First-principles data

| Crystal | Space group | Theory | Remark | Result | observed |
|---|---|---|---|---|---|
| ScAl2GaO6 | R3 | PBEsol | - | elastic stiffness constant C13 123.0 GPa; elastic stiffness constant C33 344.4 GPa; elastic stiffness constant C44 102.7 GPa; νH 0.289; longitudinal sound velocity vl (polycrystalline) 8.837 km/s; shear sound speed (polycrystalline) 4.816 km/s | - |
| NiPd | P-6m2 | PBEsol | - | elastic stiffness constant C13 152.1 GPa; elastic stiffness constant C33 323.4 GPa; elastic stiffness constant C44 53.21 GPa; maximum spin magnetic moment on a single atom 0.807 Bohr magnetons; direction-averaged ωp 6.025 eV; intraband plasma energy for polarisation parallel to the basal plane 6.007 eV | - |
| MnCoNi6 | P4/mmm | PBE | - | elastic stiffness constant C13 147.8 GPa; elastic stiffness constant C33 271.4 GPa; elastic stiffness constant C44 131.1 GPa; maximum spin magnetic moment on a single atom 3.297 Bohr magnetons | - |
| W2CSi | P-6m2 | r2SCAN | - | elastic stiffness constant C13 204.2 GPa; elastic stiffness constant C33 611.3 GPa; elastic stiffness constant C44 237.0 GPa; νH 0.248; longitudinal sound velocity vl (polycrystalline) 6.324 km/s; shear sound speed (polycrystalline) 3.661 km/s | - |
| Al3PAs2 | P3m1 | PBE | - | elastic stiffness constant C13 35.87 GPa; elastic stiffness constant C33 144.8 GPa; elastic stiffness constant C44 37.20 GPa; νH 0.256; Vickers hardness predicted by an empirical model 6.360 GPa; longitudinal sound velocity vl (polycrystalline) 6.327 km/s | - |
| PbSi5C6 | P31m | PBEsol | - | elastic stiffness constant C13 57.82 GPa; elastic stiffness constant C33 491.0 GPa; elastic stiffness constant C44 126.4 GPa; νH 0.189; longitudinal sound velocity vl (polycrystalline) 8.906 km/s; shear sound speed (polycrystalline) 5.514 km/s | - |
| MgCd2SeTe2 | P3m1 | PBEsol | - | elastic stiffness constant C13 28.24 GPa; elastic stiffness constant C33 66.50 GPa; elastic stiffness constant C44 11.95 GPa; νH 0.349; longitudinal sound velocity vl (polycrystalline) 3.447 km/s; shear sound speed (polycrystalline) 1.658 km/s | - |
| ZnSiN2 | P3m1 | LDA | - | elastic stiffness constant C13 101.1 GPa; elastic stiffness constant C33 433.1 GPa; elastic stiffness constant C44 78.37 GPa; νH 0.283; longitudinal sound velocity vl (polycrystalline) 8.203 km/s; shear sound speed (polycrystalline) 4.512 km/s | - |
| ordered Sn0.5Si0.5C | P63mc | PBE+D3 | - | elastic stiffness constant C13 49.57 GPa; elastic stiffness constant C33 392.4 GPa; elastic stiffness constant C44 104.1 GPa | - |
| ordered AlAs0.5Sb0.5 | P-4m2 | PBEsol | - | elastic stiffness constant C13 46.63 GPa; elastic stiffness constant C33 92.38 GPa; elastic stiffness constant C44 42.46 GPa | - |
| TaTiC2 | P4/mmm | r2SCAN | - | elastic stiffness constant C13 137.6 GPa; elastic stiffness constant C33 641.1 GPa; elastic stiffness constant C44 205.6 GPa; νH 0.204; longitudinal sound velocity vl (polycrystalline) 7.846 km/s; shear sound speed (polycrystalline) 4.785 km/s | - |
| Sc2InGaS6 | R3 | vdW-DF-cx | - | elastic stiffness constant C13 60.79 GPa; elastic stiffness constant C33 115.4 GPa; elastic stiffness constant C44 26.47 GPa; νH 0.353; longitudinal sound velocity vl (polycrystalline) 5.663 km/s; shear sound speed (polycrystalline) 2.696 km/s | - |
| Ru | - | PBE | - | elastic stiffness constant C13 174.2 GPa; elastic stiffness constant C33 653.9 GPa; elastic stiffness constant C44 189.6 GPa; νH 0.240; longitudinal sound velocity vl (polycrystalline) 6.925 km/s; shear sound speed (polycrystalline) 4.049 km/s | C13 168 GPa (hexagonal, single crystal, 298 K), C33 624.2 GPa (hcp), C44 181 GPa (hcp, 300 K), Poisson's ratio 0.251 (hcp), longitudinal speed of sound 6.534 km/s (298 K), transverse speed of sound 3740 m/s (hcp) |
| CdGeO3 | R-3c | PBEsol | - | elastic stiffness constant C13 109.7 GPa; elastic stiffness constant C33 317.4 GPa; elastic stiffness constant C44 74.87 GPa; νH 0.297; longitudinal sound velocity vl (polycrystalline) 6.583 km/s; shear sound speed (polycrystalline) 3.539 km/s | CdGeO3 (phase not stated): longitudinal speed of sound 4.78 km/s (polycrystal, complex structure, not garnet, bulk density 5.71 g/cm3), transverse speed of sound 2.44 km/s (polycrystal, complex structure, not garnet, bulk density 5.71 g/cm3) |
| WMo3S8 | P-6m2 | GFN1-xTB (tight binding) | doubtful: it relaxed to a cell whose proportions differ from the given one's by over 8% | elastic stiffness constant C13 12.27 GPa; elastic stiffness constant C33 82.61 GPa; elastic stiffness constant C44 7.83 GPa; νH 0.291 | - |
| CaZnO2 | P-4m2 | PBE | - | elastic stiffness constant C13 88.38 GPa; elastic stiffness constant C33 89.81 GPa; elastic stiffness constant C44 36.32 GPa; νH 0.374; longitudinal sound velocity vl (polycrystalline) 5.831 km/s; shear sound speed (polycrystalline) 2.618 km/s | - |